[PBEsol] ordered HfGa0.5Al1.5 (space group R-3m): c44 = 98.75 GPa, polycrystalline Poisson's ratio ν (Hill average) = 0.194, longitudinal sound velocity v_l (polycrystalline) = 5.490 km s⁻¹, polycrystalline transverse sound velocity = 3.383 km s⁻¹, Debye temperature (elastic) = 434.7 K
[PET-MAD-S 1.6 (machine-learned potential)] Hg2NI (space group P6_3/mmc): c44 = 7.52 GPa, polycrystalline Poisson's ratio ν (Hill average) = 0.397, longitudinal sound velocity v_l (polycrystalline) = 2.970 km s⁻¹, polycrystalline transverse sound velocity = 1.226 km s⁻¹, Debye temperature (elastic) = 135.3 K
[PET-MAD-S 1.6 (machine-learned potential)] In4Al2Sb3As3 (space group P-4m2), on the lattice of In4Ga2Sb3As3: c44 = 34.64 GPa, polycrystalline Poisson's ratio ν (Hill average) = 0.289, longitudinal sound velocity v_l (polycrystalline) = 4.102 km s⁻¹, polycrystalline transverse sound velocity = 2.234 km s⁻¹, Debye temperature (elastic) = 239.8 K
[PET-OMat-S (machine-learned potential)] Sc5Co4Ge (scandium cobalt germanide) (space group P4/mmm): c44 = 52.63 GPa, polycrystalline Poisson's ratio ν (Hill average) = 0.322, longitudinal sound velocity v_l (polycrystalline) = 5.407 km s⁻¹, polycrystalline transverse sound velocity = 2.769 km s⁻¹, Debye temperature (elastic) = 366.4 K
[MACE-MPA-0 (machine-learned potential)] Ni3AlS4 (nickel aluminum sulfide) (space group I-42m): c44 = 31.39 GPa, polycrystalline Poisson's ratio ν (Hill average) = 0.388, longitudinal sound velocity v_l (polycrystalline) = 5.293 km s⁻¹, polycrystalline transverse sound velocity = 2.267 km s⁻¹, Debye temperature (elastic) = 296.5 K
[MACE-MPA-0 (machine-learned potential)] NaTbTe2 (sodium terbium telluride) (space group R-3m): c44 = 14.74 GPa, polycrystalline Poisson's ratio ν (Hill average) = 0.229, longitudinal sound velocity v_l (polycrystalline) = 3.017 km s⁻¹, polycrystalline transverse sound velocity = 1.789 km s⁻¹, Debye temperature (elastic) = 184.7 K
[PET-OMAD-S (machine-learned potential)] Sr-Pt-Au-Al compound Sr2PtAuAl12 (space group I4/mmm): c44 = 44.80 GPa, polycrystalline Poisson's ratio ν (Hill average) = 0.272, longitudinal sound velocity v_l (polycrystalline) = 5.104 km s⁻¹, polycrystalline transverse sound velocity = 2.855 km s⁻¹, Debye temperature (elastic) = 348.5 K
[PET-OMAD-S+D3(BJ) (machine-learned potential)] CuScSe2 (copper scandium selenide) (space group P3m1): c44 = 22.52 GPa, polycrystalline Poisson's ratio ν (Hill average) = 0.347, longitudinal sound velocity v_l (polycrystalline) = 4.734 km s⁻¹, polycrystalline transverse sound velocity = 2.289 km s⁻¹, Debye temperature (elastic) = 284.8 K
[PET-OMat-S+D3(BJ) (machine-learned potential)] Cd5MgSe4Te2 (space group P3m1): c44 = 11.60 GPa, polycrystalline Poisson's ratio ν (Hill average) = 0.367, longitudinal sound velocity v_l (polycrystalline) = 3.446 km s⁻¹, polycrystalline transverse sound velocity = 1.577 km s⁻¹, Debye temperature (elastic) = 170.1 K
[PET-MAD-S 1.6 (machine-learned potential)] RaAs2O6 (space group P-31m): c44 = 46.61 GPa, polycrystalline Poisson's ratio ν (Hill average) = 0.280, longitudinal sound velocity v_l (polycrystalline) = 5.374 km s⁻¹, polycrystalline transverse sound velocity = 2.971 km s⁻¹, Debye temperature (elastic) = 408.8 K
[SevenNet-0 (machine-learned potential)] AgInSe2 (silver indium selenide) (space group P4_2/m): c44 = 0.46 GPa, polycrystalline Poisson's ratio ν (Hill average) = 0.316
[MACE-MPA-0 (machine-learned potential)] TiMnAg6 (space group P4/mmm): c44 = 45.13 GPa, polycrystalline Poisson's ratio ν (Hill average) = 0.377, longitudinal sound velocity v_l (polycrystalline) = 3.625 km s⁻¹, polycrystalline transverse sound velocity = 1.609 km s⁻¹, Debye temperature (elastic) = 207.6 K
[MACE-MPA-0 (machine-learned potential)] Ba4Hf3O10 (barium hafnium oxide) (space group I4/mmm): c44 = 62.68 GPa, polycrystalline Poisson's ratio ν (Hill average) = 0.266, longitudinal sound velocity v_l (polycrystalline) = 5.527 km s⁻¹, polycrystalline transverse sound velocity = 3.122 km s⁻¹, Debye temperature (elastic) = 411.9 K
[PET-OMAD-S+D3(BJ) (machine-learned potential)] Ga4Te2SeS (space group R3m): c44 = 16.34 GPa, polycrystalline Poisson's ratio ν (Hill average) = 0.247
[optB86b-vdW] VP (vanadium phosphide) (space group I4_1md): c44 = 121.2 GPa, polycrystalline Poisson's ratio ν (Hill average) = 0.240, longitudinal sound velocity v_l (polycrystalline) = 8.079 km s⁻¹, polycrystalline transverse sound velocity = 4.727 km s⁻¹, Debye temperature (elastic) = 660.8 K
[CHGNet 0.3.0 (machine-learned potential)] Gd2CrO6 (gadolinium chromium oxide) (space group I-42m): c44 = 0.44 GPa, polycrystalline Poisson's ratio ν (Hill average) = 0.449